Simulation summary

Crystal	Space group	Method	Magnetic moment [μB per atom]
Ti6Ru6GeAsP4	P-62m	r²SCAN+rVV10	0.00
Tl₂ZnSiTe₄	I-42m	hybrid DFT (HSE06)	0.00
Cd₂PI	I-42d	r²SCAN+rVV10	0.00
Cd₂NiO₄	C2/m	r²SCAN+U	0.00